Computed values

DFT (r2SCAN) gives Th3Se4 (I-43d, No. 220) a ΔH_f of -1.8 eV atom⁻¹.
hybrid DFT (HSE06) gives Cs3Cd2F7 (I4/mmm, No. 139) a calculated band gap of 5.8 eV.
DFT (r2SCAN) gives LuScB8 (Cmmm, No. 65) a cell volume per atom of 10 Å^3/atom.
r²SCAN+rVV10 gives VOF2·H2O (Pc) a cell volume per atom of 10 Å^3/atom.
r²SCAN+rVV10 predicts that YbOCl (ytterbium oxychloride) (P4/nmm, No. 129) has a cell volume per atom of 16 Å^3/atom.
r²SCAN+rVV10 predicts that VCl2 (vanadium(II) chloride) (Fd-3m, No. 227) has a magnetization M of 0.0 μB per atom.
r²SCAN+U predicts that MgNiTc2O6 (R3, No. 146) has a theoretical density of 5.90 g/cm^3 and an E_hull (compound itself excluded from the hull) of 22 meV per atom.
r²SCAN+U gives CaCo3(P2O7)2 (P2_1/c, No. 14) a ΔH_f of -2.4 eV atom⁻¹.